Simulation summary

r2SCAN+rVV10 gives the reaction N-H* + Ru(C6H6)(chd) → N-Ru(C6H6)(chd·H)* (Ru(C6H6)(chd) = (benzene)(1,3-cyclohexadiene)ruthenium) at a full inhibitor layer of acetic acid (bound by AcOH + NH2* → C2H3O2* + NH3; 4.3 per nm²), less one molecule per cell, on a-Si3N4 slab terminated by NH2 (4.3 nm⁻²) and NH (4.3 nm⁻²) (slab cell with a surface area of 1.16 nm²) (remark: a spectator ligand has slipped on or left its metal; one patch of a glass that a learned potential made; the slab has a lower form) a Bader charge of the reacting N atom at the transition state of -1.97 e, a Bader charge of the reacting H atom at the transition state of 0.12 e, a Bader charge of the reacting Ru atom at the transition state of 0.67 e and a Bader charge of the reacting C atom at the transition state of -0.10 e.
r2SCAN+rVV10 predicts that the etch step (*Cl)2(*N)GaCl → the surface without it + GaCl3(g) (GaCl3 leaving; once the site has reacted with 3 Cl2) on clean GaN(10-10) (0.99 nm² slab model) (remark: it's only for a move to another site; the saddle may be that of another motion; charges from the smooth valence density) has a Bader charge of the reacting N atom at the transition state of -1.01 e.
r2SCAN+rVV10 predicts that the reaction [C2H2N3]* + Mo(CO)6 → [C2H2N3]Mo(CO)5* + CO at a full inhibitor layer of 1,2,4-triazole (bound by triazole + OH* → C2H2N3* + H2O; 3.4 per nm²) on a-SiO2 (4.1 OH/nm²) (slab cell with a surface area of 1.45 nm²) (remark: an unconfirmed saddle; one patch of a glass that a learned potential made; the slab has a lower form) has a Bader charge of the reacting N atom at the transition state of -1.22 e, a Bader charge of the reacting Mo atom at the transition state of 1.45 e and a Bader charge of the reacting C atom at the transition state of 1.11 e.
r2SCAN+rVV10 predicts that the reaction Hf(NO3)4 → HfN4O12* (with its ring open) at a full inhibitor layer of bis(dimethylamino)dimethylsilane (bound by SiMe2(NMe2)2 → SiC4H12N* + C2H6N*; 1.3 per nm²) on clean W(110) surface (slab cell with a surface area of 1.48 nm²) has a Bader charge of the reacting N atom at the transition state of 0.31 e and a Bader charge of the reacting O atom at the transition state of -0.82 e.
r2SCAN+rVV10 gives the reaction C6H6N* + H2O → aniline + OH* at a full inhibitor layer of aniline (bound by aniline → C6H6N* + ½ H2; 1.9 per nm²) on bare Ru(0001) (1.57 nm² cell) a Bader charge of the reacting N atom at the transition state of -1.21 e, a Bader charge of the reacting O atom at the transition state of -1.17 e and a Bader charge of the reacting H atom at the transition state of 0.59 e.
r2SCAN+rVV10 predicts that the reaction MoO2Br2 → MoO2Br2* (in which the surface's N-H bond parts) on AlN(0001), with NH2 on three in four of the top Al atoms and NH3 on the rest (1.00 nm² cell) (remark: the polar slab has an unscreened field) has a Bader charge of the reacting N atom at the transition state of -1.61 e, a Bader charge of the reacting Mo atom at the transition state of 2.40 e and a Bader charge of the reacting Br atom at the transition state of -0.55 e.
r2SCAN+rVV10 predicts that the reaction SiMe3(NHSiMe3) → hmds* + H* (by N-H scission; SiMe3(NHSiMe3) = hexamethyldisilazane) on clean Mo(110) surface (slab cell with a surface area of 1.12 nm²) has a Bader charge of the reacting N atom at the transition state of -2.00 e and a Bader charge of the reacting H atom at the transition state of -0.04 e.
r2SCAN+rVV10 gives the reaction [C6H6N]* + Ru(C6H6)(chd) → [C6H6N]Ru(C6H6)* + chd (Ru(C6H6)(chd) = (benzene)(1,3-cyclohexadiene)ruthenium) at a full inhibitor layer of aniline (bound by aniline → C6H6N* + ½ H2; 4.5 per nm²), less one molecule per cell, on pristine TiN(100) (slab cell with a surface area of 1.78 nm²) (remark: an unconfirmed saddle; its electronic state is in doubt) a Bader charge of the reacting N atom at the transition state of -1.21 e and a Bader charge of the reacting Ru atom at the transition state of 0.80 e.
r2SCAN+rVV10 predicts that the reaction [C6H4N3]* + Mo(CO)6 → [C6H4N3]Mo(CO)5* + CO at a full inhibitor layer of benzotriazole (bound by benzotriazole + OH* → C6H4N3* + H2O; 3.6 per nm²) on amorphous Al2O3 with 7.2 OH per nm² (1.11 nm² cell) (remark: one patch of a glass that a learned potential made; the slab has a lower form) has a Bader charge of the reacting N atom at the transition state of -0.66 e, a Bader charge of the reacting Mo atom at the transition state of 1.46 e and a Bader charge of the reacting C atom at the transition state of 1.12 e.
r2SCAN+rVV10 predicts that the reaction aniline → NHPh* + H* (by N-H scission, on the surface's metal atoms) on bare tetragonal W2N(001), of the β-Mo2N type (1.46 nm² cell) (remark: the slab has a lower form) has a Bader charge of the reacting N atom at the transition state of -1.19 e and a Bader charge of the reacting H atom at the transition state of 0.04 e.
r2SCAN+rVV10 predicts that the reaction [C6H17N2Si]* + CoCp2 → C5H5* + [C6H17N2Si]Co(C5H5)* (CoCp2 = bis(cyclopentadienyl)cobalt) at a full inhibitor layer of bis(dimethylamino)dimethylsilane (bound by SiMe2(NMe2)2 → SiC6H17N2* + ½ H2; 0.7 per nm²) on clean Co(0001) surface (slab cell with a surface area of 1.47 nm²) has a Bader charge of the reacting N atom at the transition state of -1.52 e.
r2SCAN+rVV10 gives the reaction N-H* + HfCl4 → N-HfCl3* + HCl on θ-TaN(0001), with a full layer of NH in the places of the next N (slab cell with a surface area of 0.89 nm²) (remark: its electronic state is in doubt) a Bader charge of the reacting N atom at the transition state of -1.60 e, a Bader charge of the reacting H atom at the transition state of 0.41 e, a Bader charge of the reacting Hf atom at the transition state of 2.49 e and a Bader charge of the reacting Cl atom at the transition state of -0.54 e.